Simulation summary

Formula  Symmetry  Functional  Remark  Excess enthalpy over a mechanical mixture of Pnma BiSeI and Pnma BiSeBr [meV/atom]
Bi4Se4I3Br  Pm  MS2  doubtful: the cell and its end members may not have kept one structure  2.452